Calculated properties

Q: What does r2SCAN+rVV10 give for zinc blende Al0.67Sc0.33N with Si on 4.17% of the cation sites and C on 4.17% of the anion sites (stress-free, one quasi-random Al30Sc16Si2C2N46 cell)?
A: The effective coordination number (ECN) of Al is 4.0, the average bond length l$_{av}$ of Al is 1.915 angstrom, the effective coordination number (ECN) of Sc is 4.0, the average bond length l$_{av}$ of Sc is 2.074 angstrom, the effective coordination number (ECN) of Si is 4.0 and the average bond length l$_{av}$ of Si is 1.815 angstrom.

Task: estimate the r2SCAN+rVV10 result for sphalerite-type AlN with Nd occupying 4.17% of the cation sublattice (stress-free, one quasi-random Al46Nd2N48 cell).
Answer: effective coordination number (ECN) of Al 4.0, average bond length l$_{av}$ of Al 1.897 angstrom, effective coordination number (ECN) of Nd 4.0, average bond length l$_{av}$ of Nd 2.248 angstrom, effective coordination number (ECN) of N 3.9 and average bond length l$_{av}$ of N 1.900 angstrom

Q: What does r2SCAN+rVV10 give for Zn/O co-substituted zinc-blende Al$_{0.67}$Sc$_{0.33}$N with cation-site Zn and anion-site O fractions of 2.08% and 2.08% respectively (stress-free, one quasi-random Al31Sc16ZnN47O cell)?
A: The effective coordination number (ECN) of Al is 4.0, the average bond length l$_{av}$ of Al is 1.909 angstrom, the effective coordination number (ECN) of Sc is 4.0, the average bond length l$_{av}$ of Sc is 2.070 angstrom, the effective coordination number (ECN) of Zn is 3.7 and the average bond length l$_{av}$ of Zn is 2.022 angstrom.